Al(100) surface carrying 9.4 adsorbed hydrogen atoms per nm², with no termination before adsorption, 1.27 nm² surface cell | r2SCAN+rVV10 (remark: from a provisional projection) | mean H-Al ICOHP for added H bonded to 2 Al -3.19 eV | mean H-Al bond order (ICOBI) for added H bonded to 2 Al 0.40